* orthorhombic SrAg$_2$F$_6$ [Cmcm, #63]: DFT (r2SCAN) distance to the convex hull 102 meV atom⁻¹, cohesion energy 3.63 eV per atom, volumetric mass density 4.82 g/cm^3
* Fe4SnSb12 [Im-3]: DFT (r2SCAN) mean atomic volume 23 Å³/atom
* AgSn [P21/m]: DFT (r2SCAN) ε″ (interband, 0.5 eV) 69, ε″ (interband, 0.75 eV) 53, ε″ (interband, 1 eV) 37, ε″ (interband, 1.25 eV) 31, ε″ (interband, 1.5 eV) 24, ε″ (interband, 2 eV) 19
* trigonal RbHgGa$_2$I$_8$ [P$\bar{3}$, #147]: r2SCAN+rVV10 heat of formation -0.7 eV per atom
* orthorhombic V$_5$Fe$_6$Ni [Immm, #71]: DFT (r2SCAN) G-modulus 85.7 GPa, Young's modulus E 213 GPa, Poisson's ratio (μ) 0.24, volumetric mass density 7.22 g/cm^3, inverse volume compressibility 136 GPa, universal elastic anisotropy (A$_U$) 0.37
* orthorhombic HfPd$_5$ [Cmmm, #65]: DFT (r2SCAN) wavelength at the reflectance minimum 660 nm, R at the reflectance dip 51 %
* Nb2Co2Ga [Immm]: DFT (r2SCAN) density of states at the Fermi level 0.87 per eV per atom
* monoclinic NaAlSe$_2$ [C2/c, #15]: DFT (r2SCAN) mean Bader charge on sodium atoms 0.88 e, mean Bader charge on aluminum atoms 2.24 e, mean Bader charge on selenium atoms -1.56 e